Within optB88-vdW//rev-vdW-DF2, the reaction cyclo[CCCHCHCH]* → CHCHCHCC* on Si-terminated PtSi(011) (axes b < a < c) (remark: not checked against measurements; the surface itself rearranges) is found to have a reaction energy (each species adsorbed separately) of 0.79 eV.
An O atom (bonded to 1 In and 2 Zn at 1.89 to 2.05 Å) in amorphous InGaZnO4 (a-InGaZnO4) (defect-free, quenched sample 1) was studied in r2SCAN with semicore states (remark: such values missed their lab check; a learned potential made the glass; the sign means little, as η is near 1), where its quadrupole coupling C_Q of ¹⁷O equals -5.32 MHz.
Within ωB97M-V/SMD//B3LYP-D4 with no outer waters, the aqueous conversion of [CoF4(H2O)2]⁻ (octahedral, singlet) to [CoF4(H2O)]⁻ (trigonal bipyramidal, quintet) (balanced by liquid water) (remark: not checked against measurements) is found to have a standard Gibbs energy change at 25 °C of -10.2 kJ/mol.
Within optB88-vdW//rev-vdW-DF2, acac* + CH3OH* → Hacac* + CH3O* on Mo(321) (Hacac: acetylacetone (enol), acac: acetylacetonate) (remark: not checked against measurements) is found to have a reaction energy (each species adsorbed separately) of -0.55 eV.